Computed values

* bare RuAl(110), surface Ru atom (bonded to 6 Al and 4 Ru, and to Cl of the adsorbate; 0.1 Å above the adsorbate-free surface's top heavy atom; one of 4 alike) beside reacted Cl2 (split into 2 × Cl (on Al and Ru)), coverage 1.00 per nm²: PBEsol ΔSCF on r²SCAN+rVV10 geometries (remark: its lab check passed, but had no case like this; other products may be lower) core-level Ru 3d5/2 binding-energy shift (relative to the substrate's own line) 0.00 eV